First-principles data

When Bi2SeSI2 [Pmc21] is calculated with PBEsol, the volume is 31.0 Å³ per atom. When the (110) surface of Al [Fm-3m] (7.1 Å film) is calculated with PBE (remark: doubtful: it includes the strain energy of another functional's geometry), the surface energy is 0.96 J/m². In the lab, Al (Fm-3m) shows a mean surface energy of 0.98 J/m².